Within r2SCAN+U, orthorhombic MnF2 (space group #60) is found to have a conduction-band effective mass along c of 0.52 m_0, a conduction-band effective mass along b of 0.52 m_0 and a m_e* along a of 0.53 m_0.
Fr2H2Po (space group C2/c) was studied in r2SCAN+rVV10, where its effective mass of electrons at an angle of 18° to the crystallographic c axis equals 0.82 m_0, its m_e* (18° from a*) equals 1.7 m_0 and its conduction-band effective mass along b equals 1.7 m_0.
CuCoF4 (space group I4/mcm) was studied in r2SCAN+U, where its conduction-band effective mass parallel to the ab plane equals 11 m_0 and its conduction-band effective mass along c equals 2.6 m_0.
Within r2SCAN+rVV10, monoclinic InGeS3 (space group #12) is found to have a conduction-band effective mass along b of 0.17 m_0, an effective electron mass at 11° to the [101] direction of 0.63 m_0 and a m_e* along [10−1] of 0.89 m_0.
Within r2SCAN+rVV10, K2SnGeCl6 (space group R3) is found to have a conduction-band effective mass parallel to the ab plane of 0.86 m_0 and a conduction-band effective mass along c of 0.67 m_0.
Within DFT-r2SCAN, AlTaO4 (space group I41md) is found to have a conduction-band effective mass parallel to the ab plane of 2.5 m_0 and a conduction-band effective mass along c of 0.72 m_0.
tetragonal Rb2HgCl2F2 (space group #139) was studied in r2SCAN+rVV10, where its conduction-band effective mass parallel to the ab plane equals 0.67 m_0 and its conduction-band effective mass along c equals 0.44 m_0.
Within DFT-r2SCAN, Li8PuO6 (space group R-3) is found to have a conduction-band effective mass parallel to the ab plane of 12 m_0 and a conduction-band effective mass along c of 4.4 m_0.
B-type Pm2O3 was studied in DFT-r2SCAN, where its effective electron mass at 15° to the [10−1] direction equals 0.75 m_0, its effective electron mass at 12° to the [101] direction equals 1.5 m_0 and its conduction-band effective mass along b equals 2.8 m_0.
triclinic C10H20MoN2O2 (space group #2) was studied in r2SCAN+rVV10, where its m_e* at 20° from a equals 26 m_0.
monoclinic KLi2Sc3S6 (space group #12) was studied in DFT-r2SCAN, where its conduction-band effective mass along b equals 0.48 m_0, its effective mass of electrons along the ab-plane normal equals 0.77 m_0 and its m_e* along a equals 1.5 m_0.
trigonal CsIn(SO4)2 (space group #147) was studied in DFT-r2SCAN, where its conduction-band effective mass parallel to the ab plane equals 0.71 m_0 and its conduction-band effective mass along c equals 1.0 m_0.
rhombohedral Ba2NCl (space group #166) was studied in r2SCAN+rVV10, where its conduction-band effective mass parallel to the ab plane equals 0.55 m_0 and its conduction-band effective mass along c equals 0.61 m_0.
Within r2SCAN+rVV10, monoclinic C15H12N2O2S (space group #4) is found to have a m_e* along a of 5.8 m_0 and a conduction-band effective mass along b of 11 m_0.
Within r2SCAN+rVV10, tetragonal Sr2TeSe (space group #123) is found to have a conduction-band effective mass parallel to the ab plane of 0.31 m_0 and a conduction-band effective mass along c of 0.61 m_0.
MnHfSb2O8 (space group Cmmm) was studied in r2SCAN+U, where its m_e* along a equals 0.32 m_0, its conduction-band effective mass along c equals 0.33 m_0 and its conduction-band effective mass along b equals 0.56 m_0.